{"compound": "CoCl2(10-14) carrying one additional CoCl2 formula unit", "system": "added Co atom (originally bonded to 4 Cl) carrying 1 HCOO (the surface has 1 Cl fewer), 1.49 nm^2 surface supercell", "method": "r²SCAN+rVV10", "atomic charge of Co from Bader analysis [e]": 1.22, "overall QTAIM (Bader) charge of the ligands [e]": -0.70, "displacement of the Co atom away from the surface [Å]": 0.34, "shortest Co-surface bond distance, d_min [Å]": 2.28, "number of remaining Co–surface bonds": 2}